Calculated properties

EV93 gives Tl2TeS4 (space group No. 87) (remark: doubtful) a m_h* (harmonic average over directions) of 2.141 m_e.
WC gives Sb3AsO4F4 (space group No. 1) a m_h* (harmonic average over directions) of 1.762 m_e.
r2SCAN gives Lu2CrO6 (space group I-42m) a m_h* (harmonic average over directions) of 2.195 m_e.
GLLB-SC predicts that GaB3N4 (space group No. 215) has a m_h* (harmonic average over directions) of 0.713 m_e.